Compound, Functional, Remark, Result
"a-SiBNH (atomic ratio Si:B:N:H = 10:20:30:40, 2.261 g/cc)", r2SCAN+rVV10, a learned potential made the glass; this method failed its lab check; its conductivities tend to be low, Allen-Feldman thermal conductivity (100 K) 0.381 W/(m K); Allen-Feldman thermal conductivity (150 K) 0.582 W/(m K); Allen-Feldman thermal conductivity (200 K) 0.744 W/(m K); Allen-Feldman thermal conductivity (250 K) 0.876 W/(m K); Allen-Feldman thermal conductivity (400 K) 1.14 W/(m K); Allen-Feldman thermal conductivity (500 K) 1.25 W/(m K)
amorphous Si69Ge31 oxide, r2SCAN+rVV10, a learned potential made the glass; this method failed its lab check; its conductivities tend to be low, Allen-Feldman thermal conductivity (600 K) 0.874 W/(m K)
a-Ge0.2Sb0.13Te0.67, r2SCAN+rVV10, a learned potential made the glass; this method failed its lab check; its conductivities tend to be low, Allen-Feldman thermal conductivity (100 K) 0.147 W/(m K); Allen-Feldman thermal conductivity (150 K) 0.153 W/(m K); Allen-Feldman thermal conductivity (200 K) 0.155 W/(m K); Allen-Feldman thermal conductivity (250 K) 0.156 W/(m K); Allen-Feldman thermal conductivity (400 K) 0.157 W/(m K); Allen-Feldman thermal conductivity (500 K) 0.157 W/(m K)
a-Zr0.4Bi0.34Te0.26O1.83, r2SCAN+rVV10, a learned potential made the glass; this method failed its lab check; its conductivities tend to be low, Allen-Feldman thermal conductivity (100 K) 0.288 W/(m K); Allen-Feldman thermal conductivity (150 K) 0.395 W/(m K); Allen-Feldman thermal conductivity (200 K) 0.474 W/(m K); Allen-Feldman thermal conductivity (250 K) 0.530 W/(m K); Allen-Feldman thermal conductivity (400 K) 0.618 W/(m K); Allen-Feldman thermal conductivity (500 K) 0.645 W/(m K)
amorphous Si72Mg28 oxynitride with 40% N, r2SCAN+rVV10, a learned potential made the glass; this method failed its lab check; its conductivities tend to be low, Allen-Feldman thermal conductivity (600 K) 1.42 W/(m K)
amorphous Ti62Nb23La10Zr5 oxide, r2SCAN+rVV10, a learned potential made the glass; this method failed its lab check; its conductivities tend to be low, Allen-Feldman thermal conductivity (600 K) 1.18 W/(m K)
amorphous Hf32Te68 oxide, r2SCAN+rVV10, a learned potential made the glass; this method failed its lab check; its conductivities tend to be low, Allen-Feldman thermal conductivity (100 K) 0.281 W/(m K); Allen-Feldman thermal conductivity (150 K) 0.366 W/(m K); Allen-Feldman thermal conductivity (200 K) 0.428 W/(m K); Allen-Feldman thermal conductivity (250 K) 0.474 W/(m K); Allen-Feldman thermal conductivity (400 K) 0.550 W/(m K); Allen-Feldman thermal conductivity (500 K) 0.574 W/(m K)
amorphous Si70Ba20La10 oxynitride with 16% N, r2SCAN+rVV10, a learned potential made the glass; this method failed its lab check; its conductivities tend to be low, Allen-Feldman thermal conductivity (600 K) 0.798 W/(m K)
a-Hf0.44Zr0.4Y0.16O1.92, r2SCAN+rVV10, a learned potential made the glass; this method failed its lab check; its conductivities tend to be low, Allen-Feldman thermal conductivity (100 K) 0.438 W/(m K); Allen-Feldman thermal conductivity (150 K) 0.618 W/(m K); Allen-Feldman thermal conductivity (200 K) 0.750 W/(m K); Allen-Feldman thermal conductivity (250 K) 0.842 W/(m K); Allen-Feldman thermal conductivity (400 K) 0.987 W/(m K); Allen-Feldman thermal conductivity (500 K) 1.03 W/(m K)
a-Si0.79Al0.21O1.895, r2SCAN+rVV10, a learned potential made the glass; this method failed its lab check; its conductivities tend to be low, Allen-Feldman thermal conductivity (600 K) 1.12 W/(m K)
amorphous Si67H25C8 at 2.216 g/cm³, r2SCAN+rVV10, a learned potential made the glass; the alloy has partly unmixed; this method failed its lab check; its conductivities tend to be low, Allen-Feldman thermal conductivity (600 K) 0.683 W/(m K)
"a-SiAlOxNy (Si:Al = 79:21, O:N = 68:32)", r2SCAN+rVV10, a learned potential made the glass; this method failed its lab check; its conductivities tend to be low, Allen-Feldman thermal conductivity (600 K) 1.35 W/(m K)